Computed values

At the r²SCAN level, D019 Mg₀.₂₅Cd₀.₇₅ shows a net magnetic moment μ of 0.00 Bohr magnetons per atom.
At the r²SCAN+rVV10 level, BiSbOS2 (P4/nmm) shows a theoretical density of 6.57 g/cc, a decomposition energy ΔE_d (compound minus competing phases) of 29 meV/atom and an E_coh of 3.60 eV atom⁻¹.